Relaxed structures from a DFT study of interstitial Cu at the As core of the perfect 60° dislocation in AlAs (F-43m)

They can include metastable forms and reference structures, such as a clean host or a free molecule. Learned potentials proposed many of the starting structures, and made any amorphous part.

The defect in the dipole's cell (Al288As288Cu, net moment 1 μB), relaxed in r2SCAN:
577
Lattice="18.933 -19.7561 -0.9002 22.6942 19.7561 0.4501 0 0 16.0645" pbc="T T T"
As 23.033 -3.706 -0.021
Al 18.353 -2.907 -0.02
Al 25.342 -2.857 -0.024
Al 23.2 -6.169 0.118
As 16.129 -3.809 0.127
As 30.369 -3.419 0.128
As 20.658 -16.874 0.22
Al 23.022 -16.03 0.214
As 23.197 -13.563 0.233
Al 25.552 -12.759 0.237
As 25.619 -10.27 0.209
Al 20.941 -9.461 0.219
Al 27.962 -9.426 0.234
As 20.892 -6.998 0.156
As 27.978 -6.91 0.167
Al 16.301 -6.24 0.249
Al 30.318 -5.98 0.222
Al 16.122 -16.064 0.279
As 16.282 -13.607 0.343
Al 18.586 -12.762 0.275
As 18.638 -10.305 0.279
Al 14.07 -9.514 0.415
Al 32.92 -2.757 0.432
As 11.184 -0.542 0.356
As 11.778 -10.311 0.537
As 14.032 -7.084 0.45
Al 11.656 -2.995 0.549
As 40.491 -0.443 0.615
Al 35.99 0.417 0.634
Al 9.476 -6.364 0.66
As 33.612 -0.371 0.676
As 7.154 -7.045 0.755
As 9.473 -3.966 0.792
As 36.513 2.845 0.794
Al 5.163 -2.845 0.908
Al 34.476 7.028 0.92
Al 32.166 3.935 0.969
As 32.159 6.342 1.025
As 5.729 -0.424 1.095
Al 1.222 0.447 1.065
Al 8.136 0.353 1.106
As 8.806 2.762 1.122
As 29.895 3.155 1.133
Al 29.846 10.292 1.131
Al 11.295 3.442 1.179
As 11.314 5.996 1.188
Al 27.572 7.101 1.208
As 13.669 9.442 1.218
As 27.54 9.525 1.225
As 18.391 6.124 1.348
As 25.322 6.188 1.305
Al 13.65 6.919 1.268
As 20.675 9.433 1.325
Al 16.019 10.266 1.294
Al 22.983 10.282 1.305
As 23.047 12.744 1.337
As 16.093 12.752 1.299
Al 18.452 13.561 1.347
Al 25.35 13.611 1.304
As 16.202 2.78 1.369
As 23.211 2.858 1.449
Al 18.522 3.653 1.422
Al 25.46 3.737 1.362
Al 20.706 6.967 1.35
As 18.664 16.026 1.408
As 25.538 16.066 1.385
Al 21.037 16.88 1.421
As 14.481 -0.736 1.58
Al 16.65 0.323 1.594
As 21.352 -0.445 1.694
As 28.255 -0.371 1.696
Al 23.618 0.42 1.681
Al 30.274 0.892 1.875
As 19.536 -3.727 2.015
As 26.626 -3.65 2.026
Al 21.812 -2.879 1.96
As 24.407 -6.974 2.14
Al 28.971 -2.751 2.065
Al 19.54 -16.041 2.237
Al 22.044 -12.741 2.244
As 22.107 -10.274 2.229
As 29.123 -10.325 2.25
Al 24.435 -9.449 2.209
Al 19.718 -6.182 2.162
Al 26.734 -6.127 2.153
Al 14.994 -3.028 2.181
As 17.213 -16.907 2.275
As 19.72 -13.581 2.276
Al 17.495 -9.49 2.298
As 17.443 -7.044 2.263
As 31.487 -6.891 2.255
Al 15.179 -12.761 2.368
As 15.205 -10.321 2.409
Al 33.872 -6.141 2.401
As 34.046 -3.664 2.449
Al 12.862 -6.306 2.471
As 12.771 -3.895 2.496
Al 36.48 -2.872 2.519
Al 10.623 -9.55 2.568
As 10.598 -7.146 2.642
As 37.053 -0.451 2.633
Al 39.415 0.415 2.631
Al 32.639 0.665 2.722
Al 6.053 -6.215 2.785
Al 8.444 -3.098 2.839
Al 35.493 3.763 2.822
As 6.136 -3.778 2.892
As 33.203 3.043 2.947
As 35.579 6.196 2.909
As 9.022 -0.728 3.113
As 2.304 -0.409 3.067
Al 4.674 0.449 3.108
As 5.228 2.878 3.118
Al 7.652 3.64 3.139
As 7.778 6.128 3.144
Al 31.017 7.1 3.056
As 30.989 9.512 3.118
As 12.647 2.687 3.197
Al 28.771 3.925 3.16
As 28.718 6.336 3.202
Al 10.155 6.904 3.186
Al 12.51 10.334 3.209
Al 26.406 10.324 3.246
Al 14.97 3.618 3.342
As 14.873 6.109 3.293
Al 17.206 6.953 3.344
Al 24.168 7.005 3.316
As 17.191 9.432 3.309
As 24.123 9.458 3.306
Al 19.522 10.262 3.333
As 26.441 12.762 3.297
Al 13.135 0.206 3.372
As 26.604 2.905 3.373
Al 22.036 3.696 3.44
As 21.881 6.154 3.362
As 19.596 12.729 3.353
Al 21.925 13.576 3.354
As 22.138 16.036 3.421
Al 24.472 16.917 3.408
As 19.75 2.848 3.455
As 17.886 -0.461 3.663
As 24.819 -0.428 3.727
Al 20.152 0.403 3.668
Al 27.055 0.486 3.662
As 23.034 -3.705 3.996
Al 18.358 -2.886 4.005
Al 25.341 -2.856 3.991
Al 23.2 -6.167 4.135
As 30.368 -3.42 4.143
As 20.659 -16.875 4.236
Al 23.025 -16.033 4.229
As 23.198 -13.566 4.248
Al 25.555 -12.764 4.247
As 25.62 -10.274 4.222
Al 20.939 -9.46 4.236
Al 27.964 -9.433 4.242
As 20.893 -6.998 4.176
As 27.978 -6.915 4.179
Al 30.318 -5.982 4.235
As 16.148 -3.821 4.183
Al 16.121 -16.064 4.296
Al 18.584 -12.762 4.293
As 18.637 -10.305 4.302
Al 16.291 -6.251 4.285
As 16.281 -13.608 4.362
Al 14.066 -9.513 4.434
Al 32.919 -2.758 4.447
As 11.134 -0.642 4.373
As 14.018 -7.085 4.458
Al 11.633 -3.028 4.49
As 11.775 -10.313 4.556
As 40.496 -0.442 4.632
Al 35.988 0.417 4.649
Al 9.459 -6.379 4.674
As 33.609 -0.371 4.692
As 7.14 -7.059 4.772
As 9.452 -3.991 4.805
As 36.511 2.844 4.81
Al 5.168 -2.839 4.925
Al 34.475 7.027 4.938
Al 32.166 3.934 4.986
As 32.157 6.34 5.042
As 5.758 -0.425 5.112
Al 8.19 0.349 5.108
Al 1.23 0.444 5.082
As 8.849 2.763 5.135
Al 29.839 10.282 5.147
As 29.895 3.153 5.15
Al 11.357 3.454 5.191
As 11.328 6.003 5.203
Al 27.569 7.096 5.224
As 13.674 9.45 5.234
As 27.533 9.519 5.241
As 25.319 6.186 5.321
Al 13.66 6.93 5.28
As 20.681 9.443 5.342
Al 16.023 10.272 5.309
Al 22.989 10.288 5.322
As 16.095 12.757 5.314
Al 25.354 13.614 5.32
As 16.238 2.833 5.396
Al 18.552 3.678 5.443
Al 25.458 3.737 5.377
As 18.405 6.145 5.365
Al 20.717 6.979 5.367
As 23.05 12.748 5.354
Al 18.455 13.564 5.363
As 18.667 16.028 5.424
As 25.542 16.068 5.402
Al 21.041 16.881 5.439
As 14.413 -0.547 5.509
As 23.209 2.859 5.462
Al 16.656 0.382 5.616
As 21.363 -0.443 5.711
As 28.254 -0.371 5.713
Al 23.625 0.422 5.699
Al 30.271 0.892 5.903
As 19.54 -3.722 6.034
As 26.627 -3.648 6.04
Al 21.816 -2.878 5.979
Al 14.929 -2.924 6.11
Al 28.972 -2.751 6.08
As 22.107 -10.273 6.244
Al 24.435 -9.449 6.221
As 24.408 -6.973 6.154
Al 19.717 -6.178 6.179
Al 26.734 -6.124 6.164
As 17.212 -16.906 6.292
Al 19.539 -16.04 6.251
As 19.719 -13.581 6.293
Al 22.043 -12.74 6.256
As 29.124 -10.316 6.262
Al 17.495 -9.489 6.321
As 17.444 -7.043 6.289
As 31.488 -6.885 6.27
Al 15.178 -12.758 6.386
As 15.203 -10.317 6.428
Al 33.873 -6.138 6.416
Al 12.868 -6.277 6.475
As 12.751 -3.855 6.478
As 34.047 -3.661 6.464
Al 36.48 -2.87 6.535
Al 10.626 -9.537 6.585
As 37.053 -0.45 6.648
Al 39.415 0.415 6.645
As 10.604 -7.129 6.657
Al 32.639 0.665 6.74
Al 6.053 -6.212 6.801
Al 8.45 -3.096 6.848
Al 35.493 3.763 6.839
As 6.14 -3.775 6.911
As 35.579 6.195 6.926
As 33.203 3.043 6.965
As 9.022 -0.72 7.149
As 2.317 -0.408 7.084
Al 4.693 0.447 7.117
As 5.239 2.878 7.13
Al 7.667 3.641 7.138
Al 31.018 7.104 7.073
As 30.993 9.517 7.134
As 12.656 2.738 7.24
Al 28.771 3.928 7.176
As 7.783 6.131 7.156
As 28.719 6.339 7.219
Al 10.156 6.914 7.191
Al 12.511 10.341 7.222
As 14.881 6.13 7.312
Al 24.173 7.008 7.334
As 17.196 9.443 7.326
As 24.126 9.462 7.324
Al 19.528 10.269 7.35
Al 26.408 10.326 7.263
As 26.443 12.765 7.314
Al 13.121 0.277 7.393
As 26.604 2.906 7.389
Al 14.989 3.645 7.365
As 21.887 6.16 7.38
Al 17.216 6.967 7.36
As 19.6 12.735 7.37
Al 21.93 13.579 7.371
As 22.144 16.039 7.438
Al 24.48 16.919 7.425
As 19.763 2.857 7.476
Al 22.048 3.702 7.459
As 17.894 -0.447 7.668
As 24.819 -0.428 7.747
Al 20.163 0.412 7.677
Al 27.055 0.487 7.681
As 23.037 -3.705 8.014
Al 18.346 -2.876 8.011
Al 25.344 -2.857 8.009
As 16.104 -3.752 8.138
As 20.659 -16.875 8.248
Al 23.024 -16.03 8.234
As 25.62 -10.269 8.233
Al 27.96 -9.415 8.247
As 20.894 -6.996 8.192
As 27.978 -6.902 8.191
Al 23.201 -6.167 8.151
As 30.37 -3.416 8.159
Al 16.121 -16.062 8.313
As 23.197 -13.563 8.259
Al 18.586 -12.762 8.311
Al 25.552 -12.759 8.254
As 18.639 -10.305 8.321
Al 20.942 -9.459 8.252
Al 16.276 -6.199 8.281
Al 30.32 -5.976 8.25
As 16.282 -13.605 8.38
Al 14.066 -9.495 8.449
As 11.135 -0.617 8.4
As 14.015 -7.062 8.469
Al 11.635 -3 8.489
Al 32.921 -2.756 8.464
As 11.779 -10.307 8.57
As 40.496 -0.441 8.645
Al 9.464 -6.365 8.689
As 33.612 -0.37 8.709
Al 35.99 0.418 8.666
As 7.147 -7.05 8.788
As 9.461 -3.972 8.824
As 36.512 2.846 8.827
Al 5.178 -2.834 8.943
Al 32.166 3.936 9.003
Al 34.477 7.032 8.954
As 5.77 -0.418 9.137
Al 1.228 0.446 9.09
Al 8.206 0.371 9.139
As 32.16 6.343 9.059
As 8.849 2.784 9.154
As 29.895 3.156 9.167
Al 11.347 3.497 9.206
As 11.324 6.037 9.219
Al 27.572 7.1 9.241
As 13.675 9.464 9.25
Al 29.844 10.289 9.163
As 25.323 6.189 9.339
Al 13.661 6.949 9.295
As 27.538 9.524 9.258
Al 16.026 10.279 9.325
Al 22.993 10.292 9.339
As 16.097 12.762 9.331
Al 25.358 13.617 9.338
As 16.248 2.847 9.416
Al 25.462 3.738 9.395
As 18.411 6.155 9.382
Al 20.723 6.985 9.384
As 20.685 9.448 9.359
As 23.055 12.751 9.372
Al 18.457 13.567 9.379
As 18.667 16.03 9.44
As 25.551 16.071 9.422
As 14.451 -0.533 9.472
As 23.213 2.861 9.481
Al 18.563 3.69 9.461
Al 21.041 16.882 9.453
Al 16.688 0.401 9.626
As 21.354 -0.44 9.73
As 28.256 -0.37 9.73
Al 23.621 0.423 9.717
Al 30.274 0.894 9.914
As 19.531 -3.717 10.04
Al 21.811 -2.876 9.99
As 26.629 -3.649 10.058
Al 14.939 -2.907 10.122
Al 28.974 -2.75 10.097
Al 24.438 -9.449 10.236
As 24.411 -6.974 10.17
Al 19.715 -6.174 10.191
Al 26.737 -6.125 10.183
As 17.215 -16.907 10.306
Al 19.542 -16.042 10.265
As 19.724 -13.584 10.307
Al 22.047 -12.741 10.271
As 22.111 -10.275 10.258
As 29.116 -10.281 10.27
Al 17.491 -9.472 10.329
As 17.433 -7.019 10.285
As 31.489 -6.879 10.288
Al 15.179 -12.75 10.402
As 15.202 -10.305 10.443
Al 33.875 -6.135 10.433
Al 12.87 -6.26 10.492
As 12.754 -3.829 10.486
As 34.048 -3.66 10.481
Al 10.631 -9.535 10.599
Al 36.481 -2.869 10.551
As 10.612 -7.125 10.668
As 37.055 -0.45 10.665
Al 39.416 0.415 10.66
Al 6.066 -6.2 10.819
Al 32.64 0.667 10.756
As 6.165 -3.757 10.931
Al 8.479 -3.072 10.872
Al 35.494 3.767 10.856
As 35.581 6.2 10.942
As 33.204 3.046 10.981
As 2.305 -0.406 11.096
Al 4.671 0.458 11.121
As 5.226 2.886 11.142
Al 7.644 3.656 11.146
Al 31.021 7.108 11.089
As 30.997 9.522 11.15
As 9.009 -0.659 11.234
Al 28.772 3.93 11.194
As 7.773 6.144 11.167
As 28.722 6.342 11.235
Al 10.132 6.967 11.184
Al 12.512 10.35 11.239
Al 13.215 0.357 11.324
As 12.645 2.794 11.254
As 14.883 6.148 11.327
As 17.197 9.448 11.343
As 24.13 9.465 11.341
Al 26.413 10.332 11.28
As 26.453 12.773 11.332
As 26.606 2.907 11.407
Al 14.993 3.67 11.376
As 21.887 6.161 11.398
Al 17.22 6.973 11.377
Al 24.175 7.011 11.351
Al 19.529 10.271 11.366
As 19.6 12.737 11.386
Al 21.929 13.58 11.387
Al 24.475 16.92 11.438
As 19.763 2.858 11.494
Al 22.049 3.703 11.477
As 22.141 16.039 11.453
As 17.874 -0.443 11.699
Al 20.152 0.411 11.7
Al 27.057 0.488 11.696
As 24.82 -0.428 11.762
As 23.034 -3.706 12.026
Al 18.358 -2.873 12.027
Al 25.343 -2.857 12.024
As 16.117 -3.752 12.145
As 20.895 -6.999 12.201
As 27.979 -6.907 12.214
Al 23.202 -6.168 12.164
As 30.37 -3.417 12.177
As 20.659 -16.874 12.266
Al 16.123 -16.063 12.327
Al 23.022 -16.028 12.255
As 23.198 -13.562 12.279
Al 18.587 -12.761 12.321
Al 25.553 -12.756 12.276
As 18.639 -10.304 12.324
As 25.62 -10.268 12.254
Al 20.943 -9.461 12.265
Al 27.961 -9.422 12.277
Al 16.285 -6.204 12.299
Al 30.319 -5.977 12.27
As 11.255 -0.628 12.287
As 16.283 -13.606 12.391
Al 14.067 -9.486 12.466
As 14.015 -7.046 12.488
Al 11.676 -3.048 12.54
Al 32.92 -2.756 12.481
As 11.781 -10.301 12.587
Al 9.479 -6.367 12.702
As 33.612 -0.37 12.725
As 40.493 -0.442 12.662
Al 35.991 0.417 12.682
As 7.157 -7.044 12.805
As 9.481 -3.971 12.841
As 36.514 2.845 12.842
Al 5.169 -2.839 12.957
Al 32.168 3.939 13.019
Al 34.479 7.036 12.97
As 5.723 -0.411 13.146
Al 1.224 0.447 13.108
As 32.162 6.346 13.075
Al 8.113 0.401 13.209
As 8.816 2.807 13.166
As 29.897 3.158 13.183
Al 11.282 3.638 13.178
As 11.296 6.126 13.206
Al 29.848 10.293 13.179
Al 13.661 6.954 13.314
Al 27.573 7.102 13.257
As 13.675 9.467 13.269
As 27.542 9.527 13.274
Al 16.025 10.278 13.344
As 16.096 12.761 13.348
As 16.239 2.841 13.42
Al 25.462 3.739 13.412
As 18.403 6.148 13.4
As 25.324 6.189 13.355
Al 20.718 6.981 13.402
As 20.681 9.444 13.375
Al 22.99 10.289 13.355
As 23.052 12.749 13.387
Al 18.456 13.566 13.397
Al 25.356 13.616 13.353
As 25.544 16.071 13.435
As 14.404 -0.516 13.487
As 23.212 2.859 13.499
Al 18.56 3.684 13.48
As 18.666 16.029 13.456
Al 21.039 16.881 13.469
As 21.358 -0.445 13.741
As 28.256 -0.37 13.746
Al 16.663 0.405 13.666
Al 23.623 0.421 13.731
Al 30.274 0.895 13.927
Al 21.813 -2.881 14.005
As 19.536 -3.728 14.053
As 26.627 -3.649 14.075
Al 28.972 -2.749 14.114
As 24.408 -6.974 14.187
Al 19.72 -6.183 14.203
Al 26.735 -6.125 14.202
Al 14.995 -2.944 14.157
As 17.214 -16.907 14.322
Al 19.541 -16.04 14.283
As 19.721 -13.581 14.323
Al 22.046 -12.741 14.29
As 22.109 -10.274 14.275
As 29.12 -10.304 14.304
Al 17.496 -9.487 14.339
Al 24.437 -9.449 14.256
As 17.442 -7.039 14.294
As 31.487 -6.884 14.306
Al 15.18 -12.757 14.413
Al 12.22 0.464 14.433
As 15.204 -10.314 14.451
Al 12.896 -6.276 14.539
Al 33.873 -6.138 14.451
As 34.046 -3.662 14.498
Al 10.636 -9.527 14.617
As 12.779 -3.814 14.551
Al 36.48 -2.87 14.568
As 10.623 -7.111 14.69
As 37.054 -0.45 14.681
Al 39.415 0.415 14.678
Al 6.056 -6.214 14.834
Al 32.64 0.665 14.771
As 6.143 -3.776 14.941
Al 8.453 -3.104 14.883
Al 35.495 3.764 14.87
As 33.205 3.044 14.996
As 35.581 6.197 14.956
As 2.296 -0.408 15.115
Al 31.023 7.112 15.105
As 9.003 -0.73 15.189
Al 4.658 0.459 15.153
As 12.513 2.813 15.151
As 5.225 2.886 15.164
Al 7.644 3.664 15.181
Al 28.773 3.932 15.209
As 7.773 6.146 15.194
Al 10.143 6.933 15.245
As 31.001 9.528 15.166
As 14.85 6.082 15.342
As 28.724 6.344 15.251
Al 12.51 10.343 15.262
Al 26.408 10.325 15.296
As 26.444 12.764 15.346
As 26.607 2.908 15.422
Al 14.946 3.578 15.375
As 21.882 6.153 15.413
Al 17.191 6.939 15.395
Al 24.17 7.005 15.366
As 17.183 9.422 15.359
As 24.125 9.459 15.356
Al 19.517 10.256 15.383
As 19.594 12.725 15.402
Al 21.923 13.574 15.403
As 19.755 2.844 15.51
Al 22.041 3.695 15.493
As 22.136 16.034 15.469
Al 24.47 16.917 15.455
Cu 13.428 -1.308 15.595
As 17.88 -0.476 15.696
Al 20.15 0.398 15.708
Al 27.056 0.488 15.712
As 24.819 -0.428 15.778
